DFT results

r²SCAN gives tetragonal CsMg4P2Sb (space group P4/mmm, #123) an atomic volume of 27.7 Å3/atom.

HSE gives trigonal Mo2RhS2Se4 (space group P3m1, #156) (remark: doubtful: it includes the strain energy of another functional's geometry) an E_form of -0.48 eV atom⁻¹.

HSE predicts that cubic Li9NSe3 (space group Pm-3m, #221) has a theoretical direct band gap of 3.217 eV and a 50th-percentile optical transition energy of 7.239 eV.

HSE gives epsilon-trinickel nitride a theoretical band gap of 0.00 eV.